Calculated properties

* substitutional In on the Ta site 3.7 Å below the N-terminated ε-TaN(10-11) surface: rev-vdW-DF2 (remark: metastable, as a structure with a displaced host atom lies lower) signed vertical distance of In above the clean slab's top atoms -3.64 Å, Δr(In) relative to the lattice site 0.08 Å, nearest In–N separation 2.23 Å, nearest In–Ta separation 2.96 Å, Bader net atomic charge Q(In) 1.42 e, max. host atom displacement 0.25 Å